With r2SCAN meta-GGA, we obtain for intermetallic V₆Ru₅Pt (Immm, orthorhombic) a magnetisation μ0M of 0.47 T and a spin polarization ratio at the Fermi level of 63 %.
Calculations on intermetallic Sc₃MnCo₂ (P4/mmm, tetragonal) with r2SCAN meta-GGA yield a magnetisation μ0M of 0.12 T and a spin polarization ratio at the Fermi level of 42 %.
With r2SCAN+rVV10, we obtain for NpNCl (R-3m) a magnetisation μ0M of 0.59 T.
With r2SCAN meta-GGA, we obtain for MoWPuNaO₈ (I4̄, tetragonal) a magnetisation μ0M of 0.37 T.
With r2SCAN meta-GGA, we obtain for Ti3Te4 (C2/m) a magnetisation μ0M of 0.26 T and a spin polarization ratio at the Fermi level of 93 %.